{"formula": "C dangling bond (backed by three Si, a C adatom over a second-layer C) with B in place of the C near the interface of SiO2 on the polar faces of 4H-SiC", "case": "0.4 Å deep in amorphous SiO2 measured from interface 1, SiO2 on the (0001) Si face of 4H-SiC", "xc": "HISS", "remark": "one site in one model; shallow levels aren't counted", "stable charge with the Fermi level at the VBM of 4H-SiC [e]": 2, "stable charge with the Fermi level at the CBM of 4H-SiC [e]": 0.00}
{"formula": "interstitial C atom close to the interface between Al2O3 and 4H-SiC(0001)", "case": "1.1 Å into amorphous Al2O3 from interface 1 (Si face, (0001), of 4H-SiC), bonded to 1 Al + 2 O at charge +2 and to 3 Al + 1 O at charge -2", "xc": "r2SCAN", "remark": "one site in one model; shallow levels aren't counted; includes a wider rearrangement of the stack; the defect moves or rebonds away from this site; its depth differs with its charge", "stable charge with the Fermi level at the VBM of 4H-SiC [e]": 2, "stable charge with the Fermi level at the CBM of 4H-SiC [e]": -2}